formula, space group, system, functional, remark, result
"isolated Pd atom on suspended defect-free graphene, strained 4% biaxially in tension", -, -, r2SCAN+rVV10, this method missed its lab check, "binding energy (at its deepest site, against the free atom, positive if bound) 1.79 eV; energy relative to the free atom (at the transition state for passing through) 7.53 eV; energy relative to bulk Pd (at its deepest site) 2.65 eV; energy relative to bulk Pd (at the transition state for passing through) 11.97 eV"
one Zr atom on substrate-free graphene with a V_6 hole (one C6 ring removed) and one F attached to each of its 6 rim atoms, -, -, r2SCAN+rVV10, this method missed its lab check; a lower state that displaces an atom of the sheet isn't counted, "binding energy (at its deepest site, against the free atom, positive if bound) 2.21 eV; energy relative to bulk Zr (at its deepest site) 3.75 eV; energy relative to an adatom on the pristine sheet (at its deepest site) -0.35 eV"
single Co atom on freestanding 1H-WSe2 monolayer with an Se divacancy formed by removing the top and bottom Se atoms of one column, -, -, rev-vdW-DF2 on r2SCAN+rVV10 geometries, the same calculation in r2SCAN+rVV10 missed its lab check, "binding energy (at its deepest site, against the free atom, positive if bound) 3.60 eV; energy relative to the free atom (at the transition state for passing through) -2.31 eV; energy relative to an adatom on the pristine sheet (at its deepest site) -1.53 eV; energy relative to an adatom on the pristine sheet (at the transition state for passing through) -0.24 eV"
Ru, P63/mmc, "complex formed by two interstitial hydrogen atoms, 96-site supercell, 2.71 Å apart, sharing 2 host neighbours, each H beside 6 Ru", PBEsol on rescaled r2SCAN geometries, not checked against measurements, binding energy (positive if they attract) -0.001 eV